We ran r²SCAN on Ca2Au10AlGa in P-4m2 and found that its density of states within about 0.4 eV of the Fermi level is 0.322 states/eV per atom.